Computed values

When the singly negative NV centre with back-site germanium in zinc-blende SiC subjected to a lattice strain of (0, +1, −1) percent is calculated with VASP (PBE), the axial zero-field splitting is 1565 MHz, the A_iso(¹³C, C1) is 50.3 MHz and the anisotropic HFCC b of ¹³C at C1 is 22.7 MHz.
We ran PBE spin-spin tensor on a charge-neutral VV centre with a pair of back-site tin atoms in 3C-SiC and found that its axial zero-field splitting is 1416 MHz.
We ran our DFT code (PBE, 216 sites) on NV⁻ in (−2, +2, +2)%-strained diamond with two germanium impurities in back positions and found that its axial zero-field splitting is 2102 MHz and its anisotropic HFCC b of ¹³C at C1 is 24.5 MHz.